Q: What does MACE-MPA-0 (machine-learned potential) give for monoclinic AlOsO₄ (P2₁/c)?
A: The E_f is -1.95 eV atom⁻¹.

Task: estimate the SCAN+rVV10 result for rhombohedral ZrBi₂BaO₆ (R-3).
Answer: E_f -2.31 eV atom⁻¹

Q: What does HSE12 give for cubic TaTi₂Ge (Fm-3m)?
A: The calculated energy gap is 0.00 eV.

Q: What does SevenNet-l3i5 (machine-learned potential) give for rhombohedral PbLiNO (R3m) (remark: without LO-TO splitting)?
A: The highest optical phonon frequency at Γ is 494 cm-1.

Q: What does EAM (force field) give for orthorhombic Cu₂Co₂NiTa (Imm2)?
A: The cell volume per atom is 12.4 Å3/atom.

Task: estimate the HSE06 result for W2Mo4RuIr (Pmmm).
Answer: calculated energy gap 0.00 eV

Q: What does LDA give for trigonal NiIr₂ (P-3m1)?
A: The wavenumber of the lowest-lying optical phonon at the Brillouin zone centre (negative if imaginary) is 99.07 cm-1.

Q: What does LDA give for fluorite-type LaH₂ (Fm-3m)?
A: The DOS near EF (about ±0.2 eV) is 0.314 states/eV per atom and the ⟨vF⟩ is 5.117 10⁵ m/s.

Q: What does rev-vdW-DF2 give for tetragonal AlZn₂AuTe₄ (I-42m) (lattice parameters set to AgZn₂AlTe₄ values) (remark: without LO-TO splitting)?
A: The highest optical phonon frequency at Γ is 291 cm-1.

Q: What does r²SCAN give for rhombohedral Co₄P₄SeS₃ (R3)?
A: The static dielectric constant is 21.3.

Task: estimate the PBEsol result for hexagonal LiO ([11-20] axis strained uniaxially by -0.5%) (remark: doubtful).
Answer: lattice thermal conductivity parallel to c (300 K) 4.984 W/mK

Q: What does r²SCAN give for hexagonal Fe₆BGe₂ (P-62m)?
A: The E_f is -0.10 eV atom⁻¹.

Q: What does PET-MAD-S 1.6 (machine-learned potential) give for tetragonal GaAlIn₂Te₄ (I-42m)?
A: The cell volume per atom is 31.2 Å3/atom.

Task: estimate the PET-MAD-S 1.6+D3(BJ) (machine-learned potential) result for tetragonal Mg₄KPAs₂ (P4/mmm).
Answer: cell volume per atom 24.0 Å3/atom

Task: estimate the PBEsol result for trigonal Al₁₀NbW (P312).
Answer: wavenumber of the lowest-lying optical phonon at the Brillouin zone centre (negative if imaginary) 124.7 cm-1, ab-plane electron-phonon resistivity at 300 K 18.79 μΩ·cm, c-axis ρe-ph at 300 K 36.06 μΩ·cm, λep 0.215 and electron mean free path (EMFP) at 300 K 14.22 nm

Q: What does r2SCAN+rVV10 give for rhombohedral InZnPtBa (R3m)?
A: The DOS near EF (about ±0.2 eV) is 0.438 states/eV per atom and the ⟨vF⟩ is 5.174 10⁵ m/s.